Calculated properties

Q: What does DFT-LDA give for P42/nmc HfO2 with 3.12% of the anion sites occupied by N and 3.12% by H (no applied stress or strain, modeled with a Hf32O60N2H2 cell) (remark: the same calculation in r2SCAN+rVV10 missed its lab check; linear only in small fields; functionals disagree widely)?
A: The tr(ε^S)/3 (static, relative) is 54.0, the lowest principal low-frequency permittivity at constant strain, electronic plus ionic is 19.6, the intermediate principal value of the clamped static dielectric tensor is 69.0 and the largest principal static dielectric constant at fixed strain is 73.2.

Task: estimate the BEEF-vdW + harmonic transition-state theory on rescaled rev-vdW-DF2 geometries and vibrations result for inward diffusion of Si at the Al-terminated γ-TiAl(110) surface (indices of the four-atom cell, 1.5 Si atoms/nm², from its most stable site on the surface to that up to 2.15 Å deep) (remark: not checked against measurements; metastable, as a structure with a displaced host atom lies lower; a whole plane shifted sideways, so it may depend on the slab's size; a lower route may have been missed; rough, as the saddle is mainly a motion of other atoms; the saddle leads to a state with a displaced host atom).
Answer: log10 of the rate coefficient in 1/s at 200 °C -9.0, log10 of the rate coefficient in 1/s at 300 °C -5.4 and log10 of the rate coefficient in 1/s at 400 °C -2.8

Q: What does BEEF-vdW on rev-vdW-DF2 geometries give for an ordered monolayer of the amine C18H39N (R-NH2 → RNH2*, R = octadecyl) on bare CoSi2(111), ending in a Si-Co-Si trilayer (3.28 molecules per nm², 2 per cell) (remark: this kind of calculation missed its lab check; such changes were mostly too negative)?
A: The ΔΦ is -2.79 eV.

Task: estimate the HISS result for chromium substituting for indium (CrIn) in ZB indium phosphide (μ_tot(q = +1) = 2 μB, μ_tot(q = 0) = 3 μB) (remark: may be a broken-symmetry spin state; such barriers missed their lab check, and real ones can be far lower).
Answer: E_b,p (classical, CC diagram, q = 0 before capture) 0.01 eV and hole capture barrier from Marcus theory (initial charge state 0) 0.01 eV

Q: What does HSE06 hybrid DFT give for an O atom (bonded to 1 H at 0.97 Å and 3 Hf at 2.18 to 2.33 Å; bonded to the added H; 3.2 Å into the amorphous HfO2 from the interface) at interstitial H (charge +1; 4.0 Å into the amorphous HfO2 from the interface) in a stack of bilayer of a-HfO2 on top of a-SiO2 (remark: one small model of the interface; includes a wider rearrangement of the stack)?
A: The IAO partial charge on O in the ground state is -0.76 e.

Q: What does ωB97M-V/C-PCM//B3LYP-D4 give for the aqueous oxidation of the Si-Sb bond of SiH2(OH)-SbH2 (a cluster model of antimony-doped silicon) by H2O2 with F⁻ (microsolvated by 3 additional waters, 1 M etchant with its components preassociated, oxidation via a stepwise route) (remark: this method missed its lab check; the vibrations don't confirm a saddle)?
A: The relative free energy of TS2 at 25 °C (Si-Sb cleavage, separated reactants taken as zero) is 39.4 kJ/mol.

Task: estimate the r2SCAN meta-GGA result for Ru diffusion within the Σ5 symmetric tilt grain boundary with (310) boundary plane and [001] tilt axis in fcc Rh (remark: this method missed its lab check).
Answer: migration energy of the Ru–vacancy pair on Rh sites along [001] 0.96 eV, migration energy of the Ru–vacancy pair on Rh sites along [1-30] 1.11 eV and activation energy for migration of the Ru interstitial or interstitialcy along [001] 0.35 eV

Q: What does r2SCAN+rVV10 give for a single Ag adatom on Ta(110) under 1.5% of biaxial tension?
A: The d_min(adatom–Ta) at the saddle point of the lowest-energy hopping path is 2.71 Å, the saddle-point height over the outermost atom of the clean surface, lowest-energy hopping path is 2.22 Å, the Bader charge at the transition state for the most favourable hop is -0.39 e and the absolute value of the Hirshfeld-projected spin moment on the adatom, easiest-hop TS is 0.00 μ_B.